Crystal  System  Method  Remark  Result
the reaction Mo(NH2)(CO)4* → Mo(NH2)(CO)3* + CO* on Mo/N-terminated β-Mo2N(001)  -  rev-vdW-DF2  the barrier may be far too high, as the path may not begin at the reactant's lowest pose  ZPE correction to the forward barrier -0.04 eV
an As dangling bond (backed by two Ga and one As) near the interface of Al2O3 on As-terminated GaAs(001)  1.2 Å into the GaAs from interface 1, the upper As-terminated (001) face of GaAs against Al2O3, total charge 0, reaction: As• + HF → As-F + H  DFT-r2SCAN  one path at one site in one model; the released atom ends up bonded, not free; an end point may not be fully relaxed; more than one step, with one saddle converged; the path dips below its start; only H's modes are counted; not checked against measurements  forward-barrier shift from zero-point motion with hydrogen -0.211 eV; zero-point energy correction to the forward activation energy, with deuterium -0.150 eV; ΔZPE of the reverse barrier with hydrogen -0.078 eV; zero-point contribution to the barrier of the back reaction with deuterium -0.055 eV; change in reaction energy due to zero-point energy, for hydrogen -0.134 eV; ZPE(final state) − ZPE(initial state), D isotope -0.094 eV
a regular Hf-O bond near the interface of monoclinic HfO2(001) on amorphous SiO2  0.3 Å into the monoclinic HfO2 from interface 1, total charge 0, reaction: Hf-O + H2S → Hf-SH + H-O  DFT-r2SCAN  one path at one site in one model; only H's modes are counted; not checked against measurements  forward-barrier shift from zero-point motion with hydrogen -0.102 eV; zero-point energy correction to the forward activation energy, with deuterium -0.072 eV; ΔZPE of the reverse barrier with hydrogen -0.165 eV; zero-point contribution to the barrier of the back reaction with deuterium -0.117 eV; change in reaction energy due to zero-point energy, for hydrogen 0.063 eV; ZPE(final state) − ZPE(initial state), D isotope 0.045 eV
an O dangling bond (backed by three Hf) near the interface of amorphous HfO2 on monolayer WS2  1.8 Å into the amorphous HfO2 from interface 1, total charge 0, reaction: O-H + H′2 → O-H′ + HH′  r2SCAN+rVV10  one path at one site in one model; an end point may not be fully relaxed; more than one step, with one saddle converged; the path dips below its end; only H's modes are counted; not checked against measurements  forward-barrier shift from zero-point motion with hydrogen -0.038 eV; zero-point energy correction to the forward activation energy, with deuterium -0.027 eV; ΔZPE of the reverse barrier with hydrogen -0.038 eV; zero-point contribution to the barrier of the back reaction with deuterium -0.027 eV; change in reaction energy due to zero-point energy, for hydrogen 0.000 eV; ZPE(final state) − ZPE(initial state), D isotope 0.000 eV
C dangling bond back-bonded to three Si atoms near the interface of SiO2 on the polar faces of 4H-SiC (model 3)  0.7 Å into the 4H-SiC from interface 2, the C face, (000-1), of 4H-SiC against SiO2, total charge 0, reaction: C• + H2 → C-H + H  DFT-r2SCAN  one path at one site in one model; only H's modes are counted; the same calculation in HSE06 missed its lab check  forward-barrier shift from zero-point motion with hydrogen -0.115 eV; zero-point energy correction to the forward activation energy, with deuterium -0.081 eV; ΔZPE of the reverse barrier with hydrogen -0.090 eV; zero-point contribution to the barrier of the back reaction with deuterium -0.064 eV; change in reaction energy due to zero-point energy, for hydrogen -0.025 eV; ZPE(final state) − ZPE(initial state), D isotope -0.017 eV
N3≡Ga• dangling bond near the HfO2/GaN(0001) interface  0.7 Å into the GaN from interface 1, the Ga face, (0001), of GaN against HfO2, total charge 0, reaction: Ga• + HF → Ga-F + H  DFT-r2SCAN  one path at one site in one model; the released atom ends up bonded, not free; only H's modes are counted, with one too many at the saddle; not checked against measurements  forward-barrier shift from zero-point motion with hydrogen -0.120 eV; zero-point energy correction to the forward activation energy, with deuterium -0.085 eV; ΔZPE of the reverse barrier with hydrogen -0.199 eV; zero-point contribution to the barrier of the back reaction with deuterium -0.141 eV; change in reaction energy due to zero-point energy, for hydrogen 0.079 eV; ZPE(final state) − ZPE(initial state), D isotope 0.056 eV
dangling bond on an N atom bonded to two Si, near Si3N4/polar-Al0.25Ga0.75N interfaces  2.7 Å into the amorphous Si3N4 from interface 1, the metal face, (0001), of Al0.25Ga0.75N against Si3N4, total charge +1, reaction: among the atoms of N-H + H on an anion, a step that breaks Al-H, N-H and N-H and forms H-H and N-H  DFT-r2SCAN  one path at one site in one model; a more direct path may be much lower; only H's modes are counted; not checked against measurements  forward-barrier shift from zero-point motion with hydrogen -0.232 eV; zero-point energy correction to the forward activation energy, with deuterium -0.164 eV; ΔZPE of the reverse barrier with hydrogen -0.147 eV; zero-point contribution to the barrier of the back reaction with deuterium -0.104 eV; change in reaction energy due to zero-point energy, for hydrogen -0.085 eV; ZPE(final state) − ZPE(initial state), D isotope -0.060 eV
Ge dangling bond back-bonded to two Ge and one O near the GeO2/Ge(001) interface  0.9 Å into the Ge from interface 1, total charge 0, reaction: Ge• + HF → Ge-F + H  DFT-r2SCAN  one path at one site in one model; a route with other bond changes is lower; an end point may not be fully relaxed; more than one step, with one saddle converged; the path dips below its start; the path dips below its end; only H's modes are counted, with one too many at the saddle; not checked against measurements  forward-barrier shift from zero-point motion with hydrogen -0.156 eV; zero-point energy correction to the forward activation energy, with deuterium -0.110 eV; ΔZPE of the reverse barrier with hydrogen 0.077 eV; zero-point contribution to the barrier of the back reaction with deuterium 0.054 eV; change in reaction energy due to zero-point energy, for hydrogen -0.233 eV; ZPE(final state) − ZPE(initial state), D isotope -0.165 eV